Calculated properties

crystal & case & theory & remark & result \\
\hline
amorphous HfO2 with 6.7 OH per nm², then with OH replaced by F at 5.0 per nm² & recoil ejection of HfF from the surface, 26.71 eV outward normal kick, whole HfF moiety with shared ligands, anchored by 5 Hf-O and 1 F-Hf bonds, Hf 4.36 Å below the highest atom, 1.19 nm² cell, 0 K, 1 trajectory & r2SCAN molecular dynamics & may be off, as the trajectory didn't conserve energy well; a learned potential made the glass & ΔE_pot at 241.3 fs 15.82 eV; ΔE_pot at 280 fs 18.46 eV; ΔE_pot at 322 fs 18.82 eV; ΔE_pot at 364 fs 19.12 eV; ΔE_pot at 410.5 fs 18.86 eV \\
initially clean Al(111) with 3.6 F atoms added per nm² & recoil ejection of AlF from the surface, AlF incl. shared ligands, outward surface-normal recoil of 4.942 eV (one trajectory), 8 Al-Al and 1 F-Al surface bonds, Al 3.72 Å below the top atom, 0.83 nm² cell, 0 K & r2SCAN molecular dynamics & - & ΔE_pot at 13.07 fs 0.60 eV; ΔE_pot at 23.79 fs 1.37 eV; ΔE_pot at 39.96 fs 1.83 eV; ΔE_pot at 57.89 fs 2.25 eV; ΔE_pot at 84.41 fs 3.14 eV; ΔE_pot at 113.47 fs 3.57 eV \\
Si0.5Ge0.5(100), with OH on each dimer's Si and H on its Ge, on alternate sides of the row & recoil ejection of Si(OH) from the surface, kick along the outward normal to the group Si(OH) as a whole, which has 3 Si-Ge bonds to the surface and whose Si lies 2.10 Å below the highest atom, 1.22 nm² cell at 0 K, one trajectory after a recoil of 7.605 eV & r2SCAN molecular dynamics & - & ΔE_pot at 10.3 fs 1.15 eV; ΔE_pot at 19.3 fs 2.78 eV; ΔE_pot at 32.8 fs 4.39 eV; ΔE_pot at 47.8 fs 4.83 eV; ΔE_pot at 64.3 fs 4.98 eV; ΔE_pot at 83.8 fs 5.27 eV \\
HCl/Si(100) at a coverage of 5.1 HCl per nm² (starting from the clean p(2×2) buckled-dimer surface) & recoil ejection of H from the surface, individual trajectory of hydrogen recoiling perpendicularly outward from 0.81 Å below the slab's highest atom, initial kinetic energy 3.906 eV, 1 H–Si bond to the surface, 0 K, 1.18 nm² cell & r2SCAN molecular dynamics & - & ΔE_pot at 83.64 fs 3.62 eV \\